Compound; Symmetry; System; Theory; Remark; Result
orthorhombic Ca₂Cu₄GeAs₃; C222; Pb replacing As (4-fold site), 1/9 substitution; vdW-DF3-opt1; -; density of states within about 0.4 eV of the Fermi level 0.275 states/eV per atom
monoclinic LiTiSi₂O₆; C2/c; (001) surface plane, slab thickness = 9.9 Å; DFT-r2SCAN; -; ionization potential 5.84 eV
orthorhombic Nb₆Mo₅Ge; Immm; -; r2SCAN+SOC; doubtful: it includes the strain energy of another functional's geometry; formation energy -0.16 eV per atom
triclinic Hf₃Ge; P1; neutral native Ge interstitial, Ge-rich case, periodic cell with 32 atoms; PET-MAD-S 1.6 (machine-learned potential); -; formation energy 1.29 eV
ScPdGa5; P4/mmm; neutral Pd vacancy, 28-atom cell, from the pure elements; PET-MAD-S 1.6 (machine-learned potential); -; formation energy 1.71 eV
monoclinic BaCaMg; C2/m; Zr replacing Ca, 1/12 substitution; DFT-r2SCAN; -; substitution energy 1.66 eV
rhombohedral Cr₂Hf₂C₃; R3m; neutral missing Hf atom (3-fold site), 28 atoms/cell; PBEsol+DMFT; -; "largest lasting moment of a d shell in the paramagnet 0.836 μB; largest instantaneous moment of a d shell 2.088 μB"
monoclinic Hg₂As₃Br; C2/c; Zn replacing Hg, 1/12 substitution; DFT-PBEsol; -; "calculated widest gap near the Fermi level 0.842 eV; calculated gap between filled and empty levels 0.842 eV"
V2Ni13; P-1; -; DFT-PBEsol; -; volume 10.6 Å³ per atom
KScSe2; P-3m1; (11-20) surface, 13.7 Å film; PET-OMat-S (machine-learned potential); -; surface energy 0.42 J/m²
monoclinic Ba₂Bi₂O₂Te₃; C2/m; -; DFT-PBEsol; without LO-TO splitting; highest zone-center phonon frequency 481 cm⁻¹
monoclinic CsRbPbCd₂Se₄; Cm; -; DFT-PBEsol; -; formation energy -0.81 eV per atom